First-principles data

Formula; Symmetry; Case; experiment; Method; Remark; Result
monoclinic potassium zirconium oxide (K₂Zr₂O₅); C2/m, #12; -; -; B3LYP; -; "onset of the high-absorption region (α ≥ 10/μm) 6.733 eV; reflectance (589 nm) 7.343 %; 589 nm refractive index 1.743; k at 589 nm 0.000; 193 nm refractive index 2.221; k at 193 nm 0.040"
tetragonal calcium cobalt ruthenium germanide (CaCoRuGe₂); I4̄m2, #119; +0.8% [001] uniaxial strain; -; DFT-r2SCAN; -; "density of electronic states g(E) within roughly 0.2 eV on either side of the Fermi level 0.557 states/eV per atom; strain energy 0.327 meV per atom; uniaxial stress σ (positive in tension) 0.891 GPa"
trigonal Ga₃In₃P₂As₄; P3m1, #156; -; -; vdW-DF2; -; calculated VBM–CBM gap 0.00 eV
orthorhombic Mn₃PtPdNi₇ intermetallic; Pmmm, #47; -; -; SevenNet-l3i5 (machine-learned potential); -; minimum optical phonon frequency ω_min at the Γ point (imaginary modes negative) 78.01 cm⁻¹
tetragonal AlGa₂P₂As; I4/mmm, #139; -; -; N12-SX; -; density of electronic states g(E) within roughly 0.2 eV on either side of the Fermi level 0.352 states/eV per atom
monoclinic strontium tungsten sulfide (SrW₂S₆); C2/m, #12; -; -; DFT-HSE06; -; calculated VBM–CBM gap 1.30 eV
orthorhombic tantalum platinum telluride (TaPtTe₅); Cmcm, #63; +3% biaxial strain parallel to (010), zero out-of-plane strain; -; r2SCAN+D3(BJ); -; "density of electronic states g(E) within roughly 0.4 eV on either side of the Fermi level 0.313 states/eV per atom; strain energy 23.39 meV per atom; average in-plane stress (σxx + σyy)/2 (tensile > 0) 4.204 GPa"
chalcopyrite CuBSe₂; -; -; -; MS-PBEl; -; average electron effective mass 0.42 m₀
ScHfIn; P4/nmm; -; -; PET-MAD-S 1.6 (machine-learned potential); -; E_f -0.27 eV atom⁻¹
In6AsP5; P31m; -; -; DFT-HSE06; -; calculated VBM–CBM gap 1.28 eV
tetragonal CuMoFe₂Pt₄ intermetallic; P4/mmm, #123; ε_biax = -0.75% in the (001) plane; -; vdW-DF-cx; -; "density of electronic states g(E) within roughly 0.2 eV on either side of the Fermi level 0.666 states/eV per atom; electron spin polarization in an energy window around EF -9.71 %; largest single-site spin moment (m_max) 2.829 μB"
In4Al3Sb7; R3m; R3m order with 43% unlike pairs; -; DFT-r2SCAN; -; E_f -0.23 eV atom⁻¹
tetragonal Ca₂MgNi₄In₃ intermetallic; P4̄m2, #115; -; -; DFT-r2SCAN; -; volume 19.8 Å³/atom
cubic CrFe₄Rh intermetallic; F4̄3m, #216; +2.25% biaxial strain parallel to (001), zero out-of-plane strain; -; DFT-r2SCAN; -; magnetization M 2.57 μ_B/atom
TaTiSi; P-62m; on the lattice of TaMoSi; -; DFT-r2SCAN; -; density of electronic states g(E) within roughly 0.2 eV on either side of the Fermi level 0.756 states/eV per atom
AlB4N5; I-4; -; -; RPA@r2SCAN; doubtful: it includes the strain energy of another functional's geometry; E_f -1.17 eV atom⁻¹
rhombohedral magnesium scandium sulfide (MgSc₂S₄); R3̄m, #166; -; -; PET-OMat-S+D3(BJ) (machine-learned potential); without LO-TO splitting; highest optical phonon frequency at Γ 470 cm⁻¹
trigonal TaHf₂S₂Se₄; P3m1, #156; -; -; DFT-HSE06; doubtful: it includes the strain energy of another functional's geometry; E_f -1.34 eV atom⁻¹
monoclinic VAu₄ intermetallic; C2/m, #12; ε_biax = -2.4% in the (001) plane; unstrained VAu4 (I4/m): saturation moment per atom = 0.2 μB (approximate, one of several experimental values); WC; -; magnetization M 0.00 μ_B/atom
rhombohedral Ba₂Rh₂Zn intermetallic; R3̄m, #166; ε_biax = +1.6% in the (101̄0) plane; -; PET-OMat-S (machine-learned potential); -; volume 35.5 Å³/atom
rhombohedral InMg₂SbO₆; R3, #146; -2% [0001] uniaxial strain; -; DFT-PBEsol; -; calculated VBM–CBM gap 2.34 eV
tetragonal Au₄NiCd intermetallic; P4/mmm, #123; -; -; DFT-PBEsol; -; volume 16.2 Å³/atom
MgCd2Hg2Te5; C2/m; -; -; DFT-r2SCAN; -; "a 14.26 Å; b-axis length 4.246 Å; unit-cell parameter c 10.51 Å; ρ_calc 7.598 g cm⁻³; mean nearest-neighbor separation 2.983 Å; angle β between the conventional lattice vectors a and c 117.7 degrees"
Ba5Ga5Sn; P-6m2; +2.4% biaxial strain in the (0001) plane, other dimensions held; -; DFT-PBEsol; -; "density of electronic states g(E) within roughly 0.4 eV on either side of the Fermi level 0.429 states/eV per atom; strain energy 7.136 meV per atom; average in-plane stress (σxx + σyy)/2 (tensile > 0) 1.642 GPa"
Cs3K3Sb2; R-3m; -; -; SG4; -; E_f -0.18 eV atom⁻¹
orthorhombic CO₂; Pbcn, #60; under an applied pressure of 2 GPa; -; r2SCAN+D3(BJ); doubtful; hole effective mass (harmonic mean over directions) 2.499 m₀
tetragonal C₆H₈FNS₂; P4₁, #76; -; -; rVV10; -; "hole effective mass (harmonic mean over directions) 3.530 m₀; G_VRH 7.25 GPa; Young's modulus (Voigt–Reuss–Hill average) 18.78 GPa; elastic tensor component C11 22.77 GPa; elastic tensor component C12 13.97 GPa"
rhombohedral CoAg intermetallic; R3̄m, #166; ε_biax = -0.8% in the (0001) plane; -; DFT (LDA); -; volume 13.1 Å³/atom
orthorhombic barium erbium cobalt oxide (BaEr₂CoO₅); Immm, #71; -; -; DFT-HSE06; -; magnetization M 1.00 μ_B/atom
trigonal barium nickel copper silicide (Ba₂NiCu₃Si₂); P3m1, #156; -; -; DFT-HSE06; without LO-TO splitting; highest optical phonon frequency at Γ 307 cm⁻¹
hexagonal francium zinc cadmium arsenide (Fr₂ZnCdAs₂); P6̄m2, #187; ε_biax = +1% in the (0001) plane; -; HSEsol+SOC; -; "strain energy 2.138 meV per atom; average in-plane stress (σxx + σyy)/2 (tensile > 0) 1.024 GPa"
orthorhombic uranium rhodium silicide (URh₂Si₂); Fmmm, #69; +2.25% biaxial strain parallel to (110), zero out-of-plane strain; -; SevenNet-l3i5 (machine-learned potential); -; "strain energy 17.56 meV per atom; average in-plane stress (σxx + σyy)/2 (tensile > 0) 7.162 GPa"